Computed values

| crystal | system | method | remark | result |
|---|---|---|---|---|
| SiO2 (amorphous, surface OH: 4.1 nm⁻²) | band of the O-H stretch of hydrogen-bonded OH bonded to Ru and Si (one mode per cell) at the reacting site before the step O-H* + O-Ru(EtCp)* → (O)2Ru* + EtCpH (earlier: Ru(EtCp)(dmpd) binds at O-H and loses dmpd as Hdmpd; dmpd = 2,4-dimethylpentadienyl), slab model with a cell area of 1.5 nm² | GGA-PBEsol | not checked against measurements; one small patch, and a learned potential made the glass; rough, from few k-points | infrared intensity (per cell, summed over both in-plane directions) 2500 km/mol |
| bare Si(001)-2×1 | band of the symmetric Si-Cl stretch of Cl bonded to Si (one mode per cell) at the reacting site after the step SiH2Cl2(g) → SiHCl2* + H* (at the two atoms of one dimer (bare Si and bare C)), slab model with a cell area of 2.4 nm² | r2SCAN+rVV10 | not checked against measurements; the product may have lower forms | infrared intensity (per cell, field normal to the surface) 16 km/mol |
| (2×1)-O on Mo(110), 0.5 ML, threefold hollow adsorption | band of the antisymmetric Mo-O stretch of O bonded to three Mo and Si (the higher in wavenumber of 2 such; one mode per cell) at the reacting site after the step SiMe3(NMe2) → SiMe3* + NMe2*, slab model with a cell area of 1.1 nm² | r2SCAN+rVV10 | not checked against measurements; the product may have lower forms | infrared intensity (per cell, field normal to the surface) 0.0 km/mol |
| β-Si3N4(0001) surface terminated with 6.0 OH and 6.0 NH per nm² | band of the antisymmetric deformation of CH3 bonded to Si (6 modes per cell) at the reacting site after the step O-H* + SiMe3(NMe2) → O-SiMe3* + HNMe2, slab model with a cell area of 1.5 nm² | rev-vdW-DF2 | not checked against measurements; the product may have lower forms | infrared intensity (per cell, field normal to the surface) 12 km/mol |
| amorphous InGaZnO4 with 6.9 OH per nm² | band of the rock of SiH3 bonded to O (mixed with the skeletal bend at SiH3 bonded to O; 2 modes per cell) at the reacting site after the step O-H* + SiH3(NiPr2) → O-SiH3* + HNiPr2, 1.2 nm² cell | rev-vdW-DF2 | not checked against measurements; one small patch, and a learned potential made the glass; the product may have lower forms | infrared intensity (per cell, field normal to the surface) 19 km/mol |
| hydroxylated monoclinic HfO2(-111) slab carrying 2.3 bridging and 2.3 terminal OH groups per square nanometer | band of the Hf-F stretch of F bonded to Hf and Mo (one mode per cell) at the reacting site after the step O-MoF5* + H2O → O-MoF4(OH)* + HF (earlier: MoF6 binds at O-H and loses F as HF), slab model with a cell area of 1.3 nm² | rev-vdW-DF2 | not checked against measurements; other bonds also changed, which the equation doesn't show; the product may have lower forms; less sure, as it couples to atoms that were held | infrared intensity (per cell, field normal to the surface) 4.2 km/mol |
| Ir(111) (clean) | band of the antisymmetric Ru-C stretch of CH bonded to two C and Ru (mixed with the skeletal bend at CH bonded to two C and Ru; 2 modes per cell) at the reacting site after the step RuCp2 → Ru(C5H5)* + C5H5*, slab model with a cell area of 1.0 nm² | r2SCAN+rVV10 | not checked against measurements; the product may have lower forms | infrared intensity (per cell, field normal to the surface) 0.0 km/mol |